DFT results

Within MACE-MPA-0 (machine-learned potential), the (10-10) face of GaNi2Ca (space group P6_3/mmc, No. 194) (t_film = 3.5 Å) is found to have a specific surface energy of 1.35 J/m². Pt2PdSe6 (space group P-31m) was studied in r²SCAN+D3(BJ), where its ΔEf equals -0.40 eV/atom. Cd on the Ag site in ZnAgRbSe2 (space group C2/m, No. 12) (1 out of 6) was studied in DFT (PBEsol), where its calculated width of the largest electronic gap close to EF equals 1.140 eV and its calculated occupied-unoccupied gap equals 0.000 eV. Within MEAM (force field), Fe8N (space group I4/mmm, No. 139) is found to have a volume per atom of 11.3 A^3/atom. The (001) face of germanium dioxide (GeO2) (space group C2/m, No. 12) (t_film = 19.6 Å) was studied in HSE06 hybrid DFT, where its specific surface energy equals 0.58 J/m². The (11-20) face of ErKTe2 (space group R-3m, No. 166) (t_film = 4.4 Å) was studied in BEEF-vdW, where its highest spin magnetic moment among all atomic sites equals 2.632 μ_B. The (100) face of Y5CS5 (space group C2/m, No. 12) (t_film = 17.2 Å) was studied in DFT (PBEsol), where its specific surface energy equals 1.39 J/m². A neutral Zn-site vacancy in ZnNiLa2O6 (space group C2/m, No. 12) (simulation box of 40 atoms) was studied in DFT (PBEsol), where its total spin moment per cell equals 2 μ_B and its highest spin magnetic moment among all atomic sites equals 0.140 μ_B.